Simulation summary

crystal; theory; remark; reaction energy (each species adsorbed separately) [eV]
surface reaction CH3CHCHC_ads → CH3CCHC_ads + H_ads on single-crystal Ru(10-15); rev-vdW-DF2; not checked against measurements; -0.39